## ScBi$_2$SbTe$_6$ [Pm, No. 6], two-dimensional crystal, 2 layers thick
LDA results
remark: doubtful
valence band maximum below the vacuum level: 5.5 eV

## Ga2Te5 [C2/m], sheet, 2 layers
HISS results
valence band maximum below the vacuum level: 5.3 eV

## PbMn$_2$Br$_6$, iodine substituting for bromine (IBr) (next to 3 Mn) in a sheet, sublattice concentration 1/18
PBEsol results
valence band maximum below the vacuum level: 5.9 eV

## KLi$_2$AcBi$_2$ [P$\bar{3}$m1, No. 164], (11$\bar{2}$0) slab, 9.8 Å slab
PBEsol results
valence band maximum below the vacuum level: 3.4 eV

## SrOsO3 [C2/m], (001) surface, 12.3 Å film
r2SCAN results
valence band maximum below the vacuum level: 4.3 eV

## PbO2 [Pnma], (100) surface, 4.1 Å film
PBEsol+D3(BJ) results
valence band maximum below the vacuum level: 7.1 eV

## ordered InP$_{0.8}$Sb$_{0.2}$ [Imm2, No. 44], (010) slab, 10.6 Å slab
sX-LDA results
valence band maximum below the vacuum level: 5.0 eV

## ZrS$_2$I$_2$, selenium substituting for iodine (SeI) in a sheet, sublattice concentration 1/12
HSE12 results
valence band maximum below the vacuum level: 6.9 eV

## Cd2Mn3O8 [C2/m], (110) surface, 15.1 Å film
HISS results
remark: not the ground state
valence band maximum below the vacuum level: 7.7 eV

## AlAsSiS [P3m1, No. 156], two-dimensional crystal, 1L nanosheet
MS-PBEl results
remark: doubtful
valence band maximum below the vacuum level: 5.9 eV

## InGaSSe [P3m1], sheet, 1 layer
r2SCAN+D3(BJ) results
remark: doubtful
valence band maximum below the vacuum level: 6.1 eV

## BaZn$_2$Sb$_2$ [P$\bar{3}$m1, No. 164], (11$\bar{2}$0) slab, 9.1 Å slab
HSE06 results
valence band maximum below the vacuum level: 3.8 eV